Calculated properties

HfTaGe in P4/nmm by PET-OMat-S (machine-learned potential) => B0 156 GPa